With DFT-r2SCAN, we obtain for hexagonal La₂Pd₂GeP [P-6m2, hexagonal] an interband ε2 (3 eV) of 9.6 and an interband ε2 (5 eV) of 8.1.

Calculations on Y2RhCu [P4/mmm] with DFT-r2SCAN yield an interband ε2 (3 eV) of 8.7 and an interband ε2 (5 eV) of 9.3.

Calculations on Ni3CuN [Pm-3m] with DFT-r2SCAN yield an interband ε2 (3 eV) of 9.5 and an interband ε2 (5 eV) of 9.6.

Calculations on Ru2GaGe [P4/mmm] with DFT-r2SCAN yield an interband ε2 (0.5 eV) of 25, an interband ε2 (0.75 eV) of 7.0, an interband ε2 (1 eV) of 3.6, an interband ε2 (1.25 eV) of 2.6, an interband ε2 (1.5 eV) of 3.2 and an interband ε2 (2 eV) of 10.

Calculations on tetragonal La₂MgAg₃In₄ [P-4m2, tetragonal] with DFT-r2SCAN yield an interband ε2 (3 eV) of 11 and an interband ε2 (5 eV) of 5.2.

With r2SCAN+rVV10, we obtain for monoclinic Co₂TaTe₆ [C2/m, monoclinic] an interband ε2 (3 eV) of 10 and an interband ε2 (5 eV) of 7.4.

Calculations on tetragonal Zr₂SiSb₃ [P-4m2, tetragonal] with DFT-r2SCAN yield an interband ε2 (0.5 eV) of 27, an interband ε2 (0.75 eV) of 18, an interband ε2 (1 eV) of 18, an interband ε2 (1.25 eV) of 15, an interband ε2 (1.5 eV) of 15 and an interband ε2 (2 eV) of 27.

With DFT-r2SCAN, we obtain for tetragonal TaFeRh₂ [P4/mmm, tetragonal] an interband ε2 (0.5 eV) of 23, an interband ε2 (0.75 eV) of 19, an interband ε2 (1 eV) of 18, an interband ε2 (1.25 eV) of 16, an interband ε2 (1.5 eV) of 22 and an interband ε2 (2 eV) of 37.

With r2SCAN+rVV10, we obtain for GaGeSb [P-3m1] an interband ε2 (0.5 eV) of 2.2, an interband ε2 (0.75 eV) of 4.0, an interband ε2 (1 eV) of 3.6, an interband ε2 (1.25 eV) of 5.4, an interband ε2 (1.5 eV) of 13 and an interband ε2 (2 eV) of 12.

Calculations on tetragonal ScRh₂In [P4/mmm, tetragonal] with DFT-r2SCAN yield an interband ε2 (0.5 eV) of 17, an interband ε2 (0.75 eV) of 45, an interband ε2 (1 eV) of 59, an interband ε2 (1.25 eV) of 36, an interband ε2 (1.5 eV) of 26 and an interband ε2 (2 eV) of 20.

Calculations on cubic ScIrCuAl [F-43m, cubic] with DFT-r2SCAN yield an interband ε2 (3 eV) of 12 and an interband ε2 (5 eV) of 12.

With DFT-r2SCAN, we obtain for Pd4AuSb [C2/m] an interband ε2 (0.5 eV) of 66, an interband ε2 (0.75 eV) of 44, an interband ε2 (1 eV) of 34, an interband ε2 (1.25 eV) of 30, an interband ε2 (1.5 eV) of 27 and an interband ε2 (2 eV) of 17.

Calculations on tetragonal Ta₂Ru₃Zn [P4/mmm, tetragonal] with DFT-r2SCAN yield an interband ε2 (3 eV) of 27 and an interband ε2 (5 eV) of 13.

Calculations on monoclinic V₂Mo₃Al [C2/m, monoclinic] with DFT-r2SCAN yield an interband ε2 (3 eV) of 24 and an interband ε2 (5 eV) of 13.

Calculations on tetragonal Y₅Ru₂Sb [I4/mcm, tetragonal] with DFT-r2SCAN yield an interband ε2 (0.5 eV) of 53, an interband ε2 (0.75 eV) of 42, an interband ε2 (1 eV) of 30, an interband ε2 (1.25 eV) of 27, an interband ε2 (1.5 eV) of 26 and an interband ε2 (2 eV) of 20.

Calculations on hexagonal La₃Al₄Sn₂ [P-62m, hexagonal] with DFT-r2SCAN yield an interband ε2 (3 eV) of 17 and an interband ε2 (5 eV) of 6.2.

With DFT-r2SCAN, we obtain for tetragonal Ca₂Pt₃Ga₄Sn [P-4m2, tetragonal] an interband ε2 (0.5 eV) of 76, an interband ε2 (0.75 eV) of 42, an interband ε2 (1 eV) of 32, an interband ε2 (1.25 eV) of 26, an interband ε2 (1.5 eV) of 17 and an interband ε2 (2 eV) of 16.

With DFT-r2SCAN, we obtain for monoclinic AgZn₂Ga₈ [C2/m, monoclinic] an interband ε2 (0.5 eV) of 129, an interband ε2 (0.75 eV) of 102, an interband ε2 (1 eV) of 72, an interband ε2 (1.25 eV) of 58, an interband ε2 (1.5 eV) of 43 and an interband ε2 (2 eV) of 31.

With DFT-r2SCAN, we obtain for La2Pd4Ga3Sn [P-4m2] an interband ε2 (0.5 eV) of 74, an interband ε2 (0.75 eV) of 62, an interband ε2 (1 eV) of 43, an interband ε2 (1.25 eV) of 29, an interband ε2 (1.5 eV) of 19 and an interband ε2 (2 eV) of 12.

Calculations on monoclinic LaTaSe₃ [C2/m, monoclinic] with DFT-r2SCAN yield an interband ε2 (3 eV) of 7.1 and an interband ε2 (5 eV) of 11.

With DFT-r2SCAN, we obtain for cubic UNpNiOs [F-43m, cubic] an interband ε2 (3 eV) of 31 and an interband ε2 (5 eV) of 14.

With DFT-r2SCAN, we obtain for HfZr5 [Cmmm] an interband ε2 (0.5 eV) of 24, an interband ε2 (0.75 eV) of 31, an interband ε2 (1 eV) of 30, an interband ε2 (1.25 eV) of 28, an interband ε2 (1.5 eV) of 26 and an interband ε2 (2 eV) of 17.

With r2SCAN+rVV10, we obtain for PdV2Se6 [C2/m] an interband ε2 (3 eV) of 15 and an interband ε2 (5 eV) of 6.8.

Calculations on LaRu4Sb12 [Im-3] with DFT-r2SCAN yield an interband ε2 (0.5 eV) of 8.8, an interband ε2 (0.75 eV) of 3.6, an interband ε2 (1 eV) of 5.7, an interband ε2 (1.25 eV) of 8.2, an interband ε2 (1.5 eV) of 19 and an interband ε2 (2 eV) of 24.